Computed values

Formula, System, Theory, Remark, Distance from the moved O to the nearest O (after relaxation) [Å], Distance from the moved O to the nearest Al (after relaxation) [Å]
"RuAl/Hf₀.₅Zr₀.₅O₂/RuAl capacitor (polar Pca2_1 (001) film, (110) electrodes, short-circuited)", "8 cation planes thick, ordered alloy, CsCl-type RuAl strained to fit the film, abrupt single-domain model, polarization counted from cubic fluorite, polarized from bottom to top, with one O moved from the film's outermost layer into the electrode at the bottom interface, one per 79 Å², neutral cell", r²SCAN+rVV10, not checked against measurements, 2.64, 1.80